DFT results

## Ba$_{6}$Au$_{3}$As$_{2}$P (Immm, #71)
rSCAN results
remark: doubtful: it includes the strain energy of another functional's geometry
energy of mixing from Ba2AuP and Ba2AuAs in the Fm-3m structure: -0.124 meV/atom

## Ba$_{6}$Au$_{3}$AsP$_{2}$ (Immm, #71)
AM05 results
remark: doubtful: it includes the strain energy of another functional's geometry
energy of mixing from Ba2AuP and Ba2AuAs in the Fm-3m structure: -0.368 meV/atom